* MnCo2 [Cmcm]: r2SCAN dNN(Co–Co) 2.38 Å, shortest Mn–Co distance 2.47 Å
* hexagonal Sr5Bi3Br [P63/mcm]: r2SCAN+rVV10 shortest Sr–Br distance 3.17 Å, shortest Sr–Bi distance 3.36 Å
* monoclinic Hg2MoF5 [C2/m]: r2SCAN+U shortest Mo–F distance 1.93 Å, shortest Hg–F distance 2.70 Å
* monoclinic K3Lu(PO4)2 [P21/m]: r2SCAN shortest P–O distance 1.52 Å, shortest Lu–O distance 2.15 Å, shortest K–O distance 2.62 Å
* triclinic C32H34B2N4O4 [P-1]: r2SCAN+rVV10 shortest H–O distance 0.98 Å, shortest C–H distance 1.08 Å, shortest C–N distance 1.33 Å, shortest B–O distance 1.36 Å, dNN(C–C) 1.36 Å
* orthorhombic C3H9Cl3MnN2O2 [Pca21]: r2SCAN+U+rVV10 shortest H–O distance 0.98 Å, shortest N–H distance 1.02 Å, shortest H–C distance 1.08 Å, shortest H–Cl distance 2.13 Å, shortest Mn–O distance 2.19 Å
* monoclinic ZrTi2Ni2Pd2As4 [Pm]: r2SCAN shortest Ni–As distance 2.41 Å, shortest Pd–As distance 2.42 Å, shortest Ti–As distance 2.51 Å, shortest Zr–As distance 2.67 Å
* montroseite VO(OH): r2SCAN+U shortest O–H distance 0.98 Å, shortest V–O distance 1.91 Å
* CrPd14As [Amm2]: r2SCAN shortest Pd–As distance 2.61 Å, shortest Cr–Pd distance 2.62 Å, dNN(Pd–Pd) 2.70 Å
* tetragonal Ni6CuAl [P4/mmm]: r2SCAN shortest Ni–Al distance 2.48 Å, shortest Ni–Cu distance 2.48 Å, dNN(Ni–Ni) 2.48 Å
* monoclinic NaBe2GaCl6 [C2/c]: r2SCAN shortest Be–Cl distance 1.98 Å, shortest Na–Cl distance 2.73 Å, shortest Ga–Cl distance 2.93 Å
* Fr2LiCoF6 [C2/m]: r2SCAN+U shortest Co–F distance 1.85 Å, shortest Li–F distance 1.91 Å, shortest Fr–F distance 3.06 Å